(0001)-oriented α-Al<sub>2</sub>O<sub>3</sub> with its surface hydroxylated to 15.3 bridging OH per nm², C atom (in a molecule with no bond to the surface; bonded to 2 H, N and C) of intact adsorbed (3-aminopropyl)triethoxysilane, adsorbed at an areal density of 0.73/nm² by r²SCAN on r²SCAN+rVV10 geometries -> Bader charge on C in the ground state 0.40 e, Bader charge of C with the core hole (hole charge included) -0.73 e, gain in QTAIM electron population of the adsorbate due to the core hole (exaggerates the charge transfer) 0.08
clean (-111) face of HfO<sub>2</sub> in the monoclinic phase, C atom (bonded to 3 H and N; one of 5 alike) of intact adsorbed ZrCp(NMe2)3, adsorbed at an areal density of 0.76/nm² by r²SCAN on r²SCAN+rVV10 geometries -> Bader charge on C in the ground state 0.32 e, Bader charge of C with the core hole (hole charge included) -0.78 e, gain in QTAIM electron population of the adsorbate due to the core hole (exaggerates the charge transfer) 0.15, highest minus lowest initial-state C 1s core-level shift (CLS) among like atoms 0.19 eV
α-cristobalite SiO2(101) with 4.9 single silanols per nm², C atom (in a molecule with no bond to the surface; bonded to 2 H, N and C; one of 2 alike) of intact adsorbed tetramethylethylenediamine, coverage 0.61 per nm² by r²SCAN on r²SCAN+rVV10 geometries -> Bader charge on C in the ground state 0.37 e, Bader charge of C with the core hole (hole charge included) -0.74 e, gain in QTAIM electron population of the adsorbate due to the core hole (exaggerates the charge transfer) 0.07
structurally distorted (100)-oriented cubic TaN with a bare surface, C atom (bonded to 3 H and N; one of 4 alike) of intact adsorbed Zr(NEtMe)4, adsorbed at an areal density of 0.65/nm² by r²SCAN on r²SCAN+rVV10 geometries (remark: the thin slab distorts; the surface is metastable, as it has a lower form) -> Bader charge on C in the ground state 0.33 e, highest minus lowest initial-state C 1s core-level shift (CLS) among like atoms 0.47 eV
pristine Mo(110), C atom (in C10H9Ni; bonded to 2 C, and to 3 Mo of the surface) of reacted NiCp2 (split into C10H9Ni (on Mo) and H (on Mo)), adsorbed at an areal density of 0.89/nm² by r²SCAN on r²SCAN+rVV10 geometries (remark: other products may be lower) -> Bader charge on C in the ground state -0.55 e, Bader charge of C with the core hole (hole charge included) -1.23 e, gain in QTAIM electron population of the adsorbate due to the core hole (exaggerates the charge transfer) 0.93
Ru(0001) surface with a monolayer of hydrogen adsorbed at fcc hollow sites, C atom (in C8H22N2Si; bonded to N and 3 C; C-N 1.48 Å, C-C 1.53 Å) of reacted SiH2(NHtBu)2 (turned into C8H23N2Si (with H from the slab, on Ru)), adsorbed at an areal density of 0.63/nm² by r²SCAN on r²SCAN+rVV10 geometries (remark: other products may be lower; the hole is probably overscreened in this small cell; a charge-transfer final state, so the main line may lie higher) -> Bader charge of C with the core hole (hole charge included) -0.67 e, gain in QTAIM electron population of the adsorbate due to the core hole (exaggerates the charge transfer) 0.42
hydroxylated β-Ga<sub>2</sub>O<sub>3</sub>(010) surface with 5.8 terminal and 5.8 bridging OH groups per nm², C atom (in C9H17N2Zr; bonded to 3 H and N; one of 4 alike) of the adsorbed product of the step O-H* + ZrCp(NMe2)3 → O-Zr(C5H5)(NMe2)2* + HNMe2, adsorbed at an areal density of 0.73/nm² by r²SCAN on r²SCAN+rVV10 geometries (remark: the product may have lower forms) -> Bader charge on C in the ground state 0.37 e, Bader charge of C with the core hole (hole charge included) -0.77 e, gain in QTAIM electron population of the adsorbate due to the core hole (exaggerates the charge transfer) 0.11, highest minus lowest initial-state C 1s core-level shift (CLS) among like atoms 0.25 eV
clean (-111) face of ZrO<sub>2</sub> in the monoclinic phase, C atom (bonded to 3 H and C; one of 2 alike) of intact adsorbed AlMe2(OiPr), adsorbed at an areal density of 0.75/nm² by r²SCAN on r²SCAN+rVV10 geometries -> Bader charge on C in the ground state -0.01 e, Bader charge of C with the core hole (hole charge included) -1.12 e, gain in QTAIM electron population of the adsorbate due to the core hole (exaggerates the charge transfer) 0.11, highest minus lowest initial-state C 1s core-level shift (CLS) among like atoms 0.17 eV
bare InP(110), C atom (in C6H18N3Ti; bonded to 3 H and N; one of 6 alike) of the adsorbed product of the step Ti(NMe2)4 → Ti(NMe2)3* + NMe2*, coverage 0.68 per nm² by r²SCAN on r²SCAN+rVV10 geometries (remark: the product may have lower forms) -> Bader charge on C in the ground state 0.29 e, Bader charge of C with the core hole (hole charge included) -0.79 e, gain in QTAIM electron population of the adsorbate due to the core hole (exaggerates the charge transfer) 0.22, highest minus lowest initial-state C 1s core-level shift (CLS) among like atoms 0.60 eV
Ir(111), with a quarter layer of O in fcc hollows (2×2), C atom (in C2H6ClSi; bonded to 3 H and Si; one of 2 alike) of reacted SiMe2Cl2 (split into C2H6ClSi (on Ir and O) and Cl (on Ir)), coverage 0.98 per nm² by r²SCAN on r²SCAN+rVV10 geometries (remark: other products may be lower) -> Bader charge on C in the ground state -0.77 e, Bader charge of C with the core hole (hole charge included) -1.42 e, gain in QTAIM electron population of the adsorbate due to the core hole (exaggerates the charge transfer) 0.35, highest minus lowest initial-state C 1s core-level shift (CLS) among like atoms 0.10 eV
pristine Cu(100), C atom (in C2H6Al; bonded to 3 H and Al, and to Cu of the surface) of the adsorbed product of the step AlMe3 → AlMe2* + Me*, adsorbed at an areal density of 0.99/nm² by r²SCAN on r²SCAN+rVV10 geometries (remark: the product may have lower forms) -> Bader charge on C in the ground state -0.67 e, Bader charge of C with the core hole (hole charge included) -1.34 e, gain in QTAIM electron population of the adsorbate due to the core hole (exaggerates the charge transfer) 0.58
bare β-Si3N4(0001), C atom (bonded to 3 H and C; one of 4 alike) of intact adsorbed Zr(NEtMe)4, coverage 0.67 per nm² by r²SCAN on r²SCAN+rVV10 geometries (remark: the surface is metastable, as it has a lower form; partly dissociated, with a bond stretched by over 18%) -> Bader charge on C in the ground state 0.00 e, Bader charge of C with the core hole (hole charge included) -1.11 e, gain in QTAIM electron population of the adsorbate due to the core hole (exaggerates the charge transfer) 0.13, highest minus lowest initial-state C 1s core-level shift (CLS) among like atoms 0.30 eV
bare Re(0001), C atom (in C2H6N; bonded to 3 H and N; one of 2 alike) of the adsorbed product of the step SiMe3(NMe2) → SiMe3* + NMe2*, coverage 0.95 per nm² by r²SCAN on r²SCAN+rVV10 geometries (remark: the product may have lower forms) -> Bader charge on C in the ground state 0.36 e, Bader charge of C with the core hole (hole charge included) -0.75 e, gain in QTAIM electron population of the adsorbate due to the core hole (exaggerates the charge transfer) 0.55
CoTi [#221], bound C–vacancy pair, with the vacancy on the Co site,, C with 2 Co and 4 Ti neighbors by DFT-r2SCAN (remark: run without spin, though r2SCAN and PBEsol would make the crystal ferromagnetic) -> q<sub>Bader</sub>(C) -1.65 e, V<sub>Bader</sub>(C) 10.3 Å³
Ta (tantalum) [#136], C interstitial defect (C<sub>i</sub>), most favorable position, C 7-fold coordinated by Ta by DFT-r2SCAN -> q<sub>Bader</sub>(C) -1.81 e, V<sub>Bader</sub>(C) 11.1 Å³
pristine C54 TiSi<sub>2</sub>(001), C atom (bonded to O and Mo, and to Ti of the surface) of intact adsorbed Mo(CO)6, adsorbed at an areal density of 0.64/nm² by r²SCAN on r²SCAN+rVV10 geometries (remark: the thin slab distorts; the surface is metastable, as it has a lower form; at best metastable, as a reacted form is lower) -> Bader charge on C in the ground state 0.51 e, Bader charge of C with the core hole (hole charge included) -0.14 e, gain in QTAIM electron population of the adsorbate due to the core hole (exaggerates the charge transfer) 0.93